Calculated properties

We ran GGA-PBEsol on a (010)-oriented surface of bismuth vanadate (BiVO4) in Pbcn (d_slab = 17.8 Å) and found that its specific surface energy is 0.33 J m⁻². When the (100) surface of Rb2NiSb2 in Cmcm (14.7 Å film) is calculated with r²SCAN, the conduction band minimum below the vacuum level is 2.32 eV. When PdNi5Te8 in F-43m is calculated with GGA-PBEsol, the E_form is -0.25 eV atom⁻¹. When Fe5Si in Cmmm is calculated with GGA-PBEsol, the density of states within about 0.4 eV of the Fermi energy is 0.921 states/eV per atom, the spin polarization near E_F is 21.92 % and the largest local magnetic moment (spin contribution) is 2.228 μB. When a lanthanum substitutional on calcium in CaPd4P2 in P4_2/mnm (dopant: La, 12.5%) is calculated with optB86b-vdW, the density of states within about 0.4 eV of the Fermi energy is 0.534 states/eV per atom. When the InGa4PAs4(010) surface in Imm2 (d_slab = 8.1 Å) is calculated with r²SCAN, the mean nearest-neighbor separation is 2.432 Å, the film thickness measured between the outermost atomic centers is 6.843 Å and the shortest interatomic distance d_min is 2.330 Å. When the (11-20) surface of Ba2Pt6GeAs in R-3m (10.0 Å film) is calculated with r²SCAN+SOC, the density of states within about 0.2 eV of the Fermi energy is 0.406 states/eV per atom. When Pd substituting for Pt in Sc3Pt2Au in P4/mmm (1 in 8) is calculated with HSE, the ΔE_sub is 0.59 eV. We ran GGA-PBEsol on the Rh2Pt5(001) surface in C2/m (d_slab = 12.2 Å) and found that its work function φ is 5.37 eV. When the Al2V2O7(001) surface in C2/c (d_slab = 4.8 Å) is calculated with GGA-PBEsol, the conduction band minimum below the vacuum level is 4.71 eV. We ran GGA-PBEsol on a nickel substitutional on iron (next to 3 Fe and 5 Si) in Fe11Si5 in Pm-3m (1 out of 22) and found that its density of states within about 0.4 eV of the Fermi energy is 0.742 states/eV per atom, its spin polarization near E_F is 30.14 %, its net magnetic moment of the simulation cell (spin only) is 26.24 μB and its largest local magnetic moment (spin contribution) is 2.605 μB. We ran PET-OMat-S (machine-learned potential) on Y2RhAl8 in P4/mmm and found that its polycrystalline shear modulus in the Voigt-Reuss-Hill approximation is 60.96 GPa, its E_VRH is 148.0 GPa, its stiffness matrix element C11 is 173.7 GPa, its stiffness matrix element C12 is 36.62 GPa, its stiffness matrix element C13 is 45.93 GPa and its stiffness matrix element C33 is 170.6 GPa. When Sc4CSe2S in Cmmm is calculated with PET-MAD-S 1.6 (machine-learned potential), the aggregate shear-wave velocity V_S is 3.767 km/s and the Debye characteristic temperature from elastic data is 473.5 K. We ran M06-SX on Pb substituting for Sn (site 3 of 3) in Sn3Ge4Te7 in Cm (1 in 12) (remark: doubtful: the cells may differ in a second way, such as a distortion that only some of them made, so their differences needn't come from the stated change) and found that its calculated largest gap near E_F is 0.673 eV and its calculated ε(lowest unoccupied) − ε(highest occupied) is 0.673 eV. When the ScIn2GaN4(010) surface in Cm (d_slab = 8.0 Å) is calculated with GGA-PBEsol, the specific surface energy is 1.94 J m⁻². When a neutral vacant rubidium site in Rb2OsF2Cl4 in C2/m (36-atom host supercell) is calculated with r²SCAN, the calculated largest gap near E_F is 0.722 eV and the calculated ε(lowest unoccupied) − ε(highest occupied) is 0.000 eV. When a chlorine substitutional on tellurium (next to 1 Hg and 3 Zn) in BeHg3Zn2Te6 in Cm (1 out of 18) is calculated with HSE, the calculated largest gap near E_F is 0.897 eV and the calculated ε(lowest unoccupied) − ε(highest occupied) is 0.000 eV. When ilmenite-type nickel titanate is calculated with r²SCAN (remark: not the ground state), the a-axis length is 5.024 Å and the lattice constant c is 13.72 Å. Experimentally, NiTiO3 (R-3) has a = 5.044, c = 13.819 Å (ilmenite). When CaRhSiN in P4/nmm is calculated with GGA-PBEsol, the density of states within about 0.2 eV of the Fermi energy is 0.177 states/eV per atom, the polycrystalline shear modulus in the Voigt-Reuss-Hill approximation is 59.03 GPa, the E_VRH is 153.2 GPa, the stiffness matrix element C11 is 161.5 GPa, the stiffness matrix element C12 is 99.80 GPa and the stiffness matrix element C13 is 96.73 GPa. When Cu2InSe2S in Cc is calculated with GGA-PBEsol, the bulk elastic modulus is 73 GPa. We ran r²SCAN+D3(BJ)-ATM on a freestanding sheet of HfVS2Se2 in Cm (1L) and found that its energy of cleavage is 0.30 J m⁻². When a neutral Hf vacancy in HfSn2S3Se3 in R3 (36-atom cell) is calculated with r²SCAN, the net magnetic moment of the simulation cell (spin only) is 4 μB and the largest local magnetic moment (spin contribution) is 0.590 μB. We ran GGA-PBEsol on the (010) surface of In3GaPAs3 in Cm (4.2 Å film) and found that its IP is 5.22 eV. When a neutral vacant indium site (site 1 of 2) in In2Al4N5As in P3m1 (pure-element reservoirs, 48-atom supercell) is calculated with GGA-PBEsol (remark: doubtful), the energy of formation is 3.39 eV. When a chlorine substitutional on sulfur in stannite copper zinc silicon sulfide (1 out of 16) is calculated with r²SCAN, the a-axis length is 5.304 Å, the lattice constant c is 10.45 Å, the average distance from the dopant site to its 4 nearest neighbors is 2.785 Å and the relative change in mean atomic volume is 2.655 %. We ran r²SCAN on a neutral S vacancy (site 2 of 4) in Nb6InS8 in P3 (30-atom cell) and found that its average nearest-neighbor outward relaxation at the defect site is 0.011 Å and its maximum host-atom displacement Δr_max is 0.088 Å. When a freestanding sheet of MnPt3O8 in R-3m (2-layer slab) is calculated with HSEsol (remark: not the ground state), the largest local magnetic moment (spin contribution) is 3.126 μB. We ran r²SCAN on MgHgZn2Te4 in I-42m and found that its hole effective mass m_h* harmonically averaged over directions is 0.254 m_e. We ran r²SCAN on Nb4NiPt in P2/m and found that its cell volume per atom is 16.2 Å³/atom. When a (110) surface slab of PtAuGa2 (ca. 9 Å thick, in the ordered crystal's own setting, outermost Ga sites occupied by Zn) is calculated with r²SCAN, the work function φ is 4.26 eV. We ran r²SCAN on Ba8Ir4AlGa3 in R3m and found that its density of states within about 0.4 eV of the Fermi energy is 0.898 states/eV per atom and its E_mix (ref. Ba2IrAl and Ba2IrGa, both R3m) is -0.770 meV per atom. When Ru2IrRhCo in C2/c is calculated with mBEEF (remark: doubtful: it includes the strain energy of another functional's geometry), the E_form is 0.05 eV atom⁻¹.